1. CaFe4Si2 (P42/mnm): DFT-r2SCAN formation energy -0.2 eV atom⁻¹